DFT results

Compound, Space group, System, Method, Remark, Result
RbCdTlCl₆, "P312, trigonal", -, GW (G0W0 from HSE06), -, computed lowest direct band-gap energy E_dir 5.310 eV
BaCaSbF, "P4/nmm, tetragonal", -, GGA-PBEsol, -, effective mass of electrons 0.76 m0
Mg2ZrIn, P4/mmm, -, GGA-PBEsol, -, bulk modulus K 71 GPa
SrAl₅, "F4̄3m, cubic", -, PET-OMAD-S (machine-learned potential), -, atomic volume 20 Å3/atom
SrCaO₂, "P4/mmm, tetragonal", at 8 GPa, rigid-ion Morse (force field), without LO-TO splitting, highest Γ-point phonon frequency 550 cm-1
Sc₃N₂S, "Immm, orthorhombic", -, HSE, -, computed band gap 0.0 eV
Sr2Sn3O8, C2/m, -, rigid-ion Morse (force field), -, GH 40.69 GPa; polycrystalline Young's modulus (Hill) 107.0 GPa; maximum phonon frequency at Γ (simulation cell) 736.8 cm-1; Poisson's ratio (Hill) 0.315; polycrystalline longitudinal sound velocity 5.214 km s⁻¹; vt (polycrystal) 2.708 km s⁻¹
CsYRuH₆, "F4̄3m, cubic", -, DFT-LDA, -, ΔEf -0.3 eV per atom